{"compound": "cubic F6GaInKNa", "space_group": "F-43m", "method": "r2SCAN", "remark": "doubtful: the cell and its end members may not have kept one structure", "ΔH_mix relative to NaIn2GaF6 (Fm-3m) and NaK2GaF6 (Fm-3m) [meV per atom]": 0.936}